CdGaAsS(11-20) surface (R3m, no. 160), 4.0 Å thick
functional: MS-B86bl
remark: doubtful: it includes the strain energy of another functional's geometry
specific surface energy: 0.30 J/m^2

Ag2ZnSnS3Te (P1), Bi substituting for Te, 1 in 5
functional: MGGAC
total magnetic moment per cell: 0.998 μB
maximum atom-resolved spin moment: 0.345 μB

RuRhCoAl3 (P3m1, no. 156)
functional: r2SCAN meta-GGA
DOS within ~0.2 eV of EF: 0.218 states/eV per atom

BaTaSe3 (P6_3/mmc, no. 194), Sr at the Ba position, 1-in-6 replacement
functional: r2SCAN meta-GGA
lattice constant a: 7.266 Å
c: 5.857 Å
mean distance between the dopant and its 12 nearest neighbours: 3.583 Å
volume change per atom: 0.340 %

La5Ag3(110) surface (P4/mmm, no. 123), 13.3 Å thick
functional: HSEsol
vacuum work function: 2.86 eV

V3Mo8 (C2/m), Cr substituting for V (site 2 of 2), 1 in 9
functional: SOGGA11
remark: doubtful: it includes the strain energy of another functional's geometry
ΔE_sub: 0.51 eV

Mo4ReS8Se2 (Cm, no. 8), two-dimensional (2D) nanosheet, 2 layers thick
functional: r2SCAN+D3(BJ)
mean nearest-neighbour distance: 2.403 Å
distance between the outermost atomic planes: 9.496 Å
average layer-to-layer distance: 6.205 Å

Rb2ZrCl4Br2(010) surface (C2/m, no. 12), 3.6 Å thick
functional: r2SCAN+SOC
electron affinity (EA): 3.38 eV

NbS2H (R3m, no. 160)
functional: DFT-LDA
calculated band-gap energy: 1.60 eV

WAlO4 (C2/m), Na substituting for Al, 1 in 6
functional: r2SCAN meta-GGA
lattice constant a: 9.170 Å
b lattice parameter: 5.846 Å
c: 4.586 Å
mean distance between the dopant and its 6 nearest neighbours: 2.171 Å
volume change per atom: 3.361 %

AuSn3Sb (P21/c)
functional: MS-B86bl
remark: doubtful: it includes the strain energy of another functional's geometry
formation energy per atom: -0.04 eV/atom

NaReF6(001) surface (Fm-3m, no. 225), 12.6 Å thick
functional: HSE06 hybrid DFT
remark: doubtful
calculated band-gap energy: 1.21 eV